Simulation summary

β-gallium sesquioxide in C2/m, Re at the Ga position, charge +1, spin 3/2, on the Ga site with 6 O at a mean 2.00 Å, about Cs symmetry, nucleus: Ga with 4 O at 1.82 to 1.89 Å, 3.37 Å from the atom with the most spin by r²SCAN on HSE06 geometries => quadrupole coupling eQVzz/h of ⁶⁹Ga 19.5 MHz, net spin on the atom (in its Voronoi cell) 0.006 electrons
wurtzite GaN in P63mc, Fe on Ga's site next to Ge on Ga's site, charge 0, spin 2, about C1 symmetry, nucleus: Ga with 4 N at 1.94 to 1.95 Å, 3.22 Å from the atom with the most spin by PBEsol on HSE06 geometries (remark: the sign means little, as η is near 1) => quadrupole coupling eQVzz/h of ⁶⁹Ga -5.20 MHz
periclase (magnesium monoxide), pair made of B at the Mg position and Ga at the Mg position, charge +1, spin 1/2, about Cs symmetry, nucleus: Ga with 6 O at 1.96 to 2.13 Å, part of the defect, 3.47 Å from the atom with the most spin by r²SCAN on HSE06 geometries (remark: this charge is never the stable one) => quadrupole coupling eQVzz/h of ⁶⁹Ga -9.12 MHz, net spin on the atom (in its Voronoi cell) 0.000 electrons
indium gallium zinc oxide in P2/m, Mn at the Ga position, Ga and Zn ordered in rows, charge -1, spin 5/2, about Cs symmetry, nucleus: Ga with 5 O at 1.84 to 2.22 Å, 3.33 Å from the atom with the most spin, mean of 2 alike by r²SCAN on HSE06 geometries (remark: the sign means little, as η is near 1) => quadrupole coupling eQVzz/h of ⁶⁹Ga 16.5 MHz